First-principles data

According to GW (G₀W₀@PBE), rhombohedral perovskite potassium niobium oxide (+1.6% biaxial strain in the (0001) plane) has a calculated band gap E_g of 4.1 eV.